Formula & Space group & Functional & Energy span of the middle 80% of the occupied gold d-projected density of states [eV] \\
\hline
CaLa$_2$Au$_3$Pb$_3$ & Imm2 & DFT (r2SCAN) & 0.91 \\
YAuPb & F-43m & DFT (r2SCAN) & 1.07 \\